Simulation summary

ZrRuSb(331) slab in F$\bar{4}$3m, #216; r2SCAN meta-GGA; surface energy γ 1.49 J/m²